Calculated properties

In2IrLa6 [P-62m] by r2SCAN => plasma frequency 1.94 eV, root-mean-square Fermi velocity 2.02 ×10⁵ m/s, resistivity–mean free path product (ρλ) 29.9 ×10⁻¹⁶ Ω m², lowest Drude plasma frequency 1.56 eV, maximum plasma frequency 2.53 eV, ρ0λ along the best axis 18.5 ×10⁻¹⁶ Ω m²
CoZn4 [I4/mmm] by r2SCAN => plasma frequency 5.73 eV, root-mean-square Fermi velocity 8.51 ×10⁵ m/s, resistivity–mean free path product (ρλ) 13.8 ×10⁻¹⁶ Ω m², lowest Drude plasma frequency 4.12 eV, maximum plasma frequency 6.38 eV, ρ0λ along the best axis 11.3 ×10⁻¹⁶ Ω m²
Co5Fe3 [Im-3m] by r2SCAN => plasma frequency 7.54 eV, root-mean-square Fermi velocity 6.58 ×10⁵ m/s, resistivity–mean free path product (ρλ) 7.09 ×10⁻¹⁶ Ω m², spin polarization of the current 61 %
Sr2MgIn4Al3 [P-4m2] by r2SCAN => plasma frequency 3.92 eV, root-mean-square Fermi velocity 8.58 ×10⁵ m/s, resistivity–mean free path product (ρλ) 29.0 ×10⁻¹⁶ Ω m², lowest Drude plasma frequency 1.96 eV, maximum plasma frequency 4.59 eV, ρ0λ along the best axis 21.7 ×10⁻¹⁶ Ω m²
LaYCo2Ge4 [Amm2] by r2SCAN => plasma frequency 2.56 eV, root-mean-square Fermi velocity 3.39 ×10⁵ m/s, resistivity–mean free path product (ρλ) 28.8 ×10⁻¹⁶ Ω m², lowest Drude plasma frequency 1.70 eV, maximum plasma frequency 3.28 eV, ρ0λ along the best axis 20.0 ×10⁻¹⁶ Ω m²
Sr2Ir3CuSn4 [P-4m2] by r2SCAN => plasma frequency 3.82 eV, root-mean-square Fermi velocity 4.50 ×10⁵ m/s, resistivity–mean free path product (ρλ) 16.2 ×10⁻¹⁶ Ω m², lowest Drude plasma frequency 2.27 eV, maximum plasma frequency 4.39 eV, ρ0λ along the best axis 12.4 ×10⁻¹⁶ Ω m²
Ti5Rh4Ir [P4/mmm] by r2SCAN => plasma frequency 4.43 eV, root-mean-square Fermi velocity 3.62 ×10⁵ m/s, resistivity–mean free path product (ρλ) 10.1 ×10⁻¹⁶ Ω m², lowest Drude plasma frequency 4.13 eV, maximum plasma frequency 4.97 eV, ρ0λ along the best axis 8.51 ×10⁻¹⁶ Ω m²
Al9Ni3Y [R32] by r2SCAN => plasma frequency 3.27 eV, root-mean-square Fermi velocity 6.24 ×10⁵ m/s, resistivity–mean free path product (ρλ) 29.9 ×10⁻¹⁶ Ω m², lowest Drude plasma frequency 2.94 eV, maximum plasma frequency 3.42 eV, ρ0λ along the best axis 27.5 ×10⁻¹⁶ Ω m²
BaBi3Ca [Pnna] by r2SCAN+rVV10 => plasma frequency 2.37 eV, root-mean-square Fermi velocity 5.43 ×10⁵ m/s, resistivity–mean free path product (ρλ) 50.9 ×10⁻¹⁶ Ω m², lowest Drude plasma frequency 1.59 eV, maximum plasma frequency 2.93 eV, ρ0λ along the best axis 35.4 ×10⁻¹⁶ Ω m²
VPt6Au [P4/mmm] by r2SCAN => plasma frequency 4.51 eV, root-mean-square Fermi velocity 3.31 ×10⁵ m/s, resistivity–mean free path product (ρλ) 9.07 ×10⁻¹⁶ Ω m², lowest Drude plasma frequency 3.01 eV, maximum plasma frequency 5.09 eV, ρ0λ along the best axis 7.37 ×10⁻¹⁶ Ω m²
MgSb3 [Pmm2] by r2SCAN+rVV10 => plasma frequency 4.59 eV, root-mean-square Fermi velocity 8.61 ×10⁵ m/s, resistivity–mean free path product (ρλ) 22.9 ×10⁻¹⁶ Ω m², lowest Drude plasma frequency 2.39 eV, maximum plasma frequency 5.79 eV, ρ0λ along the best axis 17.0 ×10⁻¹⁶ Ω m²
CuFeNb6 [I4/mmm] by r2SCAN => plasma frequency 4.06 eV, root-mean-square Fermi velocity 3.31 ×10⁵ m/s, resistivity–mean free path product (ρλ) 11.2 ×10⁻¹⁶ Ω m², lowest Drude plasma frequency 3.31 eV, maximum plasma frequency 4.38 eV, ρ0λ along the best axis 9.88 ×10⁻¹⁶ Ω m²
AgPd14Pt [Amm2] by r2SCAN => plasma frequency 4.69 eV, root-mean-square Fermi velocity 3.24 ×10⁵ m/s, resistivity–mean free path product (ρλ) 9.33 ×10⁻¹⁶ Ω m², lowest Drude plasma frequency 4.26 eV, maximum plasma frequency 4.98 eV, ρ0λ along the best axis 8.59 ×10⁻¹⁶ Ω m²
EuFe2P2 [I4/mmm] by r2SCAN => plasma frequency 0.88 eV, root-mean-square Fermi velocity 1.67 ×10⁵ m/s, resistivity–mean free path product (ρλ) 123 ×10⁻¹⁶ Ω m², lowest Drude plasma frequency 0.73 eV, maximum plasma frequency 1.12 eV, ρ0λ along the best axis 79.7 ×10⁻¹⁶ Ω m²
Al3MgY4 [P4/mmm] by r2SCAN => plasma frequency 3.33 eV, root-mean-square Fermi velocity 4.65 ×10⁵ m/s, resistivity–mean free path product (ρλ) 21.8 ×10⁻¹⁶ Ω m², lowest Drude plasma frequency 3.31 eV, maximum plasma frequency 3.34 eV, ρ0λ along the best axis 21.2 ×10⁻¹⁶ Ω m²
PdSc3Si2 [Pnma] by r2SCAN => plasma frequency 1.68 eV, root-mean-square Fermi velocity 2.07 ×10⁵ m/s, resistivity–mean free path product (ρλ) 38.9 ×10⁻¹⁶ Ω m², lowest Drude plasma frequency 1.32 eV, maximum plasma frequency 2.22 eV, ρ0λ along the best axis 23.6 ×10⁻¹⁶ Ω m²